DFT results

compound & symmetry & functional & result \\
\hline
FeCoAs4 & P2/m & r2SCAN & mean spins with what they induce (Fe) 0.61 μB; mean spins with what they induce (Co) 0.63 μB \\
Nd3ReO7 & Cmcm & r2SCAN & mean spins with what they induce (Re) 1.74 μB \\